Computed values

- InScN2 (space group P3m1, No. 156): DFT (PBEsol) theoretical smallest direct gap 1.195 eV